DFT results

HISS gives substitutional C on the Si site near the SiO2/4H-SiC(11-20) interface (2.1 Å deep in the a-SiO2 layer measured from interface 2, bonded to 4 O) (remark: one site in one model; shallow levels aren't counted; includes a wider rearrangement of the stack; its rebonding leaves an atom further out short of a bond; involves a charge that breaks a bond of the interface's own; its depth differs with its charge) a stable charge with the Fermi level at the VBM of 4H-SiC of 2 e and a stable charge with the Fermi level at the CBM of 4H-SiC of -2 e.